Simulation summary

PbSn4S5 (space group I4), (100) surface, 18.3 Å film by hybrid DFT (HSE06) => mean distance to the nearest neighbour 2.602 Å, distance between the film's outermost nuclei 17.52 Å, shortest distance between two atoms 2.548 Å
FeNb2 (space group I4/mcm), (100) slab, 9.0 Å slab by DFT (r2SCAN) => mean distance to the nearest neighbour 2.533 Å, distance between the film's outermost nuclei 7.677 Å, shortest distance between two atoms 2.471 Å
Tl3Tb (space group Pm-3m), (111) slab, 5.4 Å slab by DFT-PBEsol (remark: not the ground state) => mean distance to the nearest neighbour 3.120 Å, distance between the film's outermost nuclei 2.936 Å, shortest distance between two atoms 3.114 Å
Ca2RhZn3, (10-10) film, about 9 Å thick (on the ordered crystal's own axes), with Ba for the outermost Ca by DFT-PBEsol => mean distance to the nearest neighbour 2.746 Å, height between the outermost atoms 8.741 Å, distance from a replaced site to the nearest atom of the rest of the film 3.221 Å